Simulation summary

Cl monomer on Ta(100) | r²SCAN+rVV10 (remark: not checked against measurements) | adsorption energy relative to the free atom (negative = bound) -4.864 eV
single Co adatom on the Mo(110) surface whose outermost layer is one-quarter Ti | GGA-PBEsol (remark: the same calculation in r2SCAN+rVV10 missed its lab check on metal adatoms; functionals disagree on its spin; the added element's arrangement is assumed) | adsorption energy relative to the free atom (negative = bound) -5.225 eV
isolated Ir adatom on Ag(111) under 1.5% biaxial tensile strain | RPBE (remark: the same calculation in r2SCAN+rVV10 missed its lab check on metal adatoms; functionals disagree on its spin) | adsorption energy relative to the free atom (negative = bound) -2.675 eV
a single Ag adatom on Au(111) | r²SCAN+rVV10 (remark: this method missed its lab check on metal adatoms) | adsorption energy relative to the free atom (negative = bound) -2.534 eV